DFT results

r2SCAN ΔSCF on r2SCAN+rVV10 geometries gives a C atom (in C9H23HfN3; bonded to 3 H and N; C-N 1.46 Å) of the adsorbed product of the step O-Hf(NEtMe)3* + H → O-Hf(NEtMe)2(NMeCHMe)* + H2 (earlier: Hf(NEtMe)4 binds at O-H and loses NEtMe as HNEtMe) on α-cristobalite SiO₂(101) slab with single (Q3) silanols at a coverage of 4.9 nm⁻² (surface coverage 0.61 nm⁻²) (remark: not checked against measurements; the product may have lower forms) a core-level C 1s binding-energy shift (relative to C bonded to 3 H and N in gaseous Hf(NEtMe)4) of 0.45 eV, an initial-state part of the C 1s shift (relative to C bonded to 3 H and N in gaseous Hf(NEtMe)4) of 0.89 eV and a final-state (screening) part of the C 1s shift (relative to C bonded to 3 H and N in gaseous Hf(NEtMe)4) of -0.44 eV.